Simulation summary

With LAK on r²SCAN geometries, we obtain for an O atom (bonded to 3 Ga; 3.08 Å from the defect) at an O vacancy (charge 0; the missing O was bonded to 1 In, 1 Ga and 1 Zn; nearest metals Zn at 1.7 Å, In at 2.0 Å, Ga at 2.6 Å, Zn at 3.2 Å and Ga at 3.6 Å) in amorphous phase of In-Ga-Zn-O with 1:3:2 cation stoichiometry (remark: such values missed their lab check; a learned potential made the glass) a ¹⁷O NMR quadrupolar coupling parameter C_Q of 5.16 MHz.

With r²SCAN with semicore states, we obtain for an O atom (bonded to 2 In and 2 Zn at 2.01 to 2.30 Å) in amorphous In-Ga-Zn oxide (In:Ga:Zn = 2:1:3) (defect-free, quenched sample 1) (remark: such values missed their lab check; a learned potential made the glass) a ¹⁷O NMR quadrupolar coupling parameter C_Q of -1.86 MHz.

With r2SCAN, we obtain for an O atom (bonded to 1 In and 2 Ga at 1.87 to 2.05 Å) in low-density a-InGaZnO₄ (ρ = 4.75 g/cm³) (defect-free, melt-quenched sample 6) (remark: such values missed their lab check; a learned potential made the glass) a ¹⁷O NMR quadrupolar coupling parameter C_Q of 6.75 MHz and a ηQ of 0.03.

Calculations on an O atom (neighbours In at 2.02 Å (which has 5 O), In at 2.09 Å (5 O), In at 2.10 Å (3 O); 2.88 Å from the defect) at an O vacancy (charge 0; the missing O was bonded to 1 In and 2 Zn; nearest metals In at 1.7 Å, Zn at 1.7 Å, Zn at 2.6 Å, In at 3.5 Å and In at 3.6 Å) in amorphous indium-zinc oxide (5:1 In:Zn) with LAK on r²SCAN geometries (remark: such values missed their lab check; a learned potential made the glass) yield a ¹⁷O NMR quadrupolar coupling parameter C_Q of 4.93 MHz and a ηQ of 0.40.